First-principles data

SnAsGe₂ [Pmm2], at 2 GPa | DFT-PBEsol | longest Ge–neighbour distance in the first coordination sphere 2.860 Å | dilatation ΔV/V -2.545 %
YPtBi [F-43m], +1% uniaxial strain along [111] | optB88-vdW | cell volume per atom 25.8 Å³ per atom
SnCuPF [P4/mmm], +3% shear strain between [001] and [100] | DFT-PBEsol | calculated energy band gap 0.00 eV
Pb4SSeTe2 [C2/m] | MACE-MPA-0 (machine-learned potential) | incompressibility 41 GPa
PbSn2Se3 [P-3m1], -4.5% uniaxial strain along [0001], other dimensions held | DFT-PBEsol (remark: without LO-TO splitting) | top zone-centre optical mode 165 cm⁻¹
Th3Tl5 [Cmcm], +0.5% biaxial strain in the (001) plane | MACE-MPA-0 (machine-learned potential) | cell volume per atom 28.9 Å³ per atom
Sr₂CuO₄ [I4/mmm], +1.5% uniaxial strain along [001] | vdW-DF | strain energy per atom 1.438 meV/atom | axial stress under uniaxial loading (tensile positive) 2.025 GPa
ReMoS2Te2 [P3m1] | PBE+D3(BJ) | calculated energy band gap 0.00 eV